r2SCAN on HSE06 geometries gives a Sn–Sn defect pair (Sn(Si)–Sn(Si)) in low quartz (silicon dioxide) (charge -1, spin 1/2, about C1 symmetry, nucleus: O with 1 Si at 1.59 Å and 1 Sn at 1.95 Å, 3.57 Å from the atom with the most spin) (remark: a lower, rearranged state exists) a quadrupolar coupling constant χ of oxygen-17 of -4.93 MHz and a net unpaired spin inside the atomic Voronoi polyhedron of 0.061 electrons. r2SCAN on HSE06 geometries gives N on O's site next to N on O's site in monoclinic ZrO2 in P21/c (charge +3, spin 1/2, on the O site with 3 Zr at a mean 2.09 Å and the O site with 3 Zr at a mean 2.09 Å, about C1 symmetry, nucleus: O with 4 Zr at 2.13 to 2.33 Å, 2.83 Å from the atom with the most spin) a quadrupolar coupling constant χ of oxygen-17 of 0.86 MHz and a net unpaired spin inside the atomic Voronoi polyhedron of 0.017 electrons. r2SCAN on HSE06 geometries predicts that a Si–N defect pair (Si(Al)–N(O)) in α-aluminium oxide in R-3c, #167 (charge +1, spin 1/2, about C1 symmetry, nucleus: O with 1 Si at 1.86 Å and 3 Al at 1.89 to 2.01 Å, 2.56 Å from the atom with the most spin) has a quadrupolar coupling constant χ of oxygen-17 of 2.64 MHz and a net unpaired spin inside the atomic Voronoi polyhedron of 0.035 electrons. r2SCAN on HSE06 geometries gives a W–F defect pair (W(Hf)–F(O)) in ordered Hf0.5Zr0.5O2 in Pc, #7 (polar orthorhombic phase, Hf and Zr in alternate (001) planes, charge 0, spin 3/2, on the O site with 2 Hf and 1 Zr at a mean 2.11 Å, about C1 symmetry, nucleus: O with 2 Zr at 2.12 to 2.25 Å, 1 W at 2.16 Å and 1 Hf at 2.23 Å, 2.16 Å from the atom with the most spin) a quadrupolar coupling constant χ of oxygen-17 of -1.58 MHz and a net unpaired spin inside the atomic Voronoi polyhedron of 0.083 electrons. PBEsol on HSE06 geometries gives C on O's site next to Mg on Hf's site in monoclinic HfO2 in P21/c (charge 0, spin 1, on the O site with 3 Hf at a mean 2.08 Å, about C1 symmetry, nucleus: O with 3 Hf at 2.02 to 2.11 Å, 2.73 Å from the atom with the most spin) (remark: the ground state is unsure; the sign means little, as η is near 1) a quadrupolar coupling constant χ of oxygen-17 of -0.60 MHz. r2SCAN on HSE06 geometries predicts that Ge on the Hf site (Ge(Hf)) in HfSiO4 (hafnium orthosilicate) in I41/amd, #141 (charge +1, spin 1/2, about C1 symmetry, nucleus: O with 1 Si at 1.64 Å and 2 Hf at 2.15 to 2.24 Å, 2.53 Å from the atom with the most spin) has a quadrupolar coupling constant χ of oxygen-17 of 2.03 MHz and a net unpaired spin inside the atomic Voronoi polyhedron of 0.127 electrons. r2SCAN on HSE06 geometries predicts that a Fe–Be defect pair (Fe(Ga)–Be(Ga)) in monoclinic gallia (charge -1, spin 5/2, on the Ga site with 4 O at a mean 1.84 Å and the Ga site with 6 O at a mean 2.00 Å, about C1 symmetry, nucleus: O with 2 Ga at 1.84 to 1.94 Å and 1 Fe at 1.94 Å, 1.94 Å from the atom with the most spin) has a quadrupolar coupling constant χ of oxygen-17 of 3.89 MHz and a net unpaired spin inside the atomic Voronoi polyhedron of 0.161 electrons. r2SCAN on HSE06 geometries gives a Sc–B defect pair (Sc(Mg)–B(Mg)) in rock-salt magnesia (charge -1, spin 1/2, about Cs symmetry, nucleus: O with 1 B at 1.37 Å and 5 Mg at 2.05 to 2.41 Å, 1.37 Å from the atom with the most spin) a quadrupolar coupling constant χ of oxygen-17 of 2.78 MHz and a net unpaired spin inside the atomic Voronoi polyhedron of 0.067 electrons.